DFT results

* *CH<sub>2</sub>CCHCH + *O → *CH<sub>2</sub>CCHC + *OH on Ir(111): harmonic transition-state theory on RPBE//rev-vdW-DF2 log10(k<sub>f</sub>/s⁻¹) at 200 °C, per site at unit coverages -0.1, log10(k<sub>f</sub>/s⁻¹) at 300 °C, per site at unit coverages 2.2, log10(k<sub>f</sub>/s⁻¹) at 400 °C, per site at unit coverages 3.8, log10 k<sub>b</sub> (s⁻¹ per site, unit coverages) at 300 °C 4.2
* the reaction Rh(EtCp)(chd)* + O* → Rh(cyclo[C(CHCH3)CHCHCHCH])(chd)* + OH* on Rh(211), chd: 1,3-cyclohexadiene: harmonic transition-state theory on r2SCAN+rVV10//rev-vdW-DF2 (remark: the same calculation in rev-vdW-DF2 missed its lab check on barriers; the slab's lower magnetic state isn't used) log10(k<sub>f</sub>/s⁻¹) at 200 °C, per site at unit coverages -15.2, log10(k<sub>f</sub>/s⁻¹) at 300 °C, per site at unit coverages -10.1, log10(k<sub>f</sub>/s⁻¹) at 400 °C, per site at unit coverages -6.6, log10 k<sub>b</sub> (s⁻¹ per site, unit coverages) at 300 °C -23.7
* Br atom transfer from adsorbed SiBr<sub>2</sub>I to the Si-terminated (112) surface of tetragonal WSi<sub>2</sub>, leaving SiBrI*: harmonic transition-state theory on RPBE//rev-vdW-DF2 (remark: the saddle is mainly another motion than the bond's breaking) decadic logarithm of the forward rate coefficient in s⁻¹ at 200 °C 8.0, decadic logarithm of the forward rate coefficient in s⁻¹ at 300 °C 8.7, decadic logarithm of the forward rate coefficient in s⁻¹ at 400 °C 9.2, log10 k<sub>b</sub> (s⁻¹ per site, unit coverages) at 300 °C 5.4
* the reaction SiCl3N(CH3)2* → SiCl2N(CH3)2* + Cl* on Si-terminated C54-TiSi2(111): harmonic transition-state theory on optB88-vdW//rev-vdW-DF2 (remark: the same calculation in rev-vdW-DF2 missed its lab check on barriers) decadic logarithm of the forward rate coefficient in s⁻¹ at 200 °C 3.3, decadic logarithm of the forward rate coefficient in s⁻¹ at 300 °C 4.9, decadic logarithm of the forward rate coefficient in s⁻¹ at 400 °C 6.0, log10 k<sub>b</sub> (s⁻¹ per site, unit coverages) at 300 °C -0.7, log10 of the reactive sticking coefficient at 300 °C -6.2
* the reaction Ti(C2H5)F3* + H* → TiF3* + C2H6* on Al-terminated γ-TiAl(110): harmonic transition-state theory on optB88-vdW//rev-vdW-DF2 (remark: the same calculation in rev-vdW-DF2 missed its lab check on barriers; a much lower path may exist) log10(k<sub>f</sub>/s⁻¹) at 200 °C, per site at unit coverages 1.0, log10(k<sub>f</sub>/s⁻¹) at 300 °C, per site at unit coverages 3.3, log10(k<sub>f</sub>/s⁻¹) at 400 °C, per site at unit coverages 4.9, log10 k<sub>b</sub> (s⁻¹ per site, unit coverages) at 300 °C 5.4
* reaction MoH2Cp2* + H* → MoH2(Cp)* + CpH* on Si-terminated hexagonal MoSi2(10-11): harmonic transition-state theory on optB88-vdW//rev-vdW-DF2 (remark: the same calculation in rev-vdW-DF2 missed its lab check on barriers; DFT didn't follow the whole path) log10(k<sub>f</sub>/s⁻¹) at 200 °C, per site at unit coverages -1.2, log10(k<sub>f</sub>/s⁻¹) at 300 °C, per site at unit coverages 1.2, log10(k<sub>f</sub>/s⁻¹) at 400 °C, per site at unit coverages 3.0, log10 k<sub>b</sub> (s⁻¹ per site, unit coverages) at 300 °C -12.0
* *CH<sub>3</sub>C(CH)C(CH<sub>2</sub>)CH<sub>3</sub> + *O → *CH<sub>3</sub>C(C)C(CH<sub>2</sub>)CH<sub>3</sub> + *OH on Ru(10-15): harmonic transition-state theory on r2SCAN+rVV10//rev-vdW-DF2 (remark: the same calculation in rev-vdW-DF2 missed its lab check on barriers) log10(k<sub>f</sub>/s⁻¹) at 200 °C, per site at unit coverages 1.1, log10(k<sub>f</sub>/s⁻¹) at 300 °C, per site at unit coverages 3.1, log10(k<sub>f</sub>/s⁻¹) at 400 °C, per site at unit coverages 4.6, log10 k<sub>b</sub> (s⁻¹ per site, unit coverages) at 300 °C -0.6
* the reaction CHCHCHCCH* → CHCHCH* + CHC* on Si-terminated TaSi2(10-12): harmonic transition-state theory on RPBE//rev-vdW-DF2 decadic logarithm of the forward rate coefficient in s⁻¹ at 200 °C -0.4, decadic logarithm of the forward rate coefficient in s⁻¹ at 300 °C 2.0, decadic logarithm of the forward rate coefficient in s⁻¹ at 400 °C 3.7, log10 k<sub>b</sub> (s⁻¹ per site, unit coverages) at 300 °C -3.8